First-principles data

LDA predicts that the (10-10) surface of Mg2NiSi (space group P63/mmc) (10.6 Å film) has a WF of 3.69 eV.
r²SCAN gives monoclinic Nb₂VC₂ (niobium vanadium carbide) (space group No. 12) a near-Fermi-level density of states (DOS, window half-width ≈ 0.2 eV) of 0.409 states/eV per atom.
PBEsol gives the (100) surface of InCu3Au4Sn4 (space group C2/m) (13.2 Å film) a WF of 4.48 eV.
HSE06 predicts that monoclinic Rb₂Na₂Pb₄SbAs₃ (space group No. 8) has a theoretical band gap of 0.61 eV.
PBEsol gives a neutral V_Si center (site 1 of 2) in a sheet of silicon diarsenide (calculated in a cell of 48 atoms) a CBM depth below vacuum of 4.65 eV.
EV93 predicts that trigonal HgSbP (112̄0) (space group No. 156) (5.8-Å-thick slab) has a CBM depth below vacuum of 3.33 eV.
r²SCAN+SOC gives the (110) surface of TiFe2Si (space group Fm-3m) (4.0 Å film) (remark: doubtful) a total magnetic moment per atom of 0.50 Bohr magnetons per atom.
PBEsol predicts that cubic intermetallic CrGa₄ (space group No. 229) has a near-Fermi-level density of states (DOS, window half-width ≈ 0.4 eV) of 0.256 states/eV per atom.
optB86b-vdW gives a two-dimensional structure of trigonal Mg₂SeI₂ (space group No. 164) (3-layer slab) a CBM depth below vacuum of 3.74 eV.
MS-B86bl predicts that tetragonal intermetallic Mn₂Pt₉Sn (space group No. 123) has a near-Fermi-level density of states (DOS, window half-width ≈ 0.4 eV) of 0.699 states/eV per atom, a near-EF spin polarization of 23.87 % and a largest single-site spin moment (m_max) of 4.004 Bohr magnetons.
PBEsol gives trigonal intermetallic NbFe₃Ga₂ (101̄0) (space group No. 164) (10.7-Å-thick slab) a surface energy γ of 2.66 J m⁻².
PBEsol gives Ga substituting for In in antiperovskite Sc3InN (space group Pm-3m) (1 in 7) a near-Fermi-level density of states (DOS, window half-width ≈ 0.4 eV) of 0.450 states/eV per atom.